Computed values

Bi3InS6 (#160), biaxial ε∥ = +1.5%, (0001) plane | HSE06+D3(BJ) | volume 24.2 Å³/atom
AcF2I (#164), uniaxial strain ε = -1.6% along [1-100] | r²SCAN+rVV10 | volume 23.8 Å³/atom
ordered Mg0.5Hg0.5S (#160), external pressure of 4 GPa | WC | volume 22.6 Å³/atom
YAu2Si2 (#139) | LDA | volume 17.6 Å³/atom
Ti2CuAl3 (#166) | PET-OMat-S (machine-learned potential) | volume 15.4 Å³/atom
WSi (#38) | HSE06 | volume 14.7 Å³/atom
ordered PbSnSe0.5STe0.5 (#8) | vdW-DF2 | volume 32.7 Å³/atom
ordered Ge1.5Si1.5C (#25), external pressure of 3 GPa | N12 | volume 15.0 Å³/atom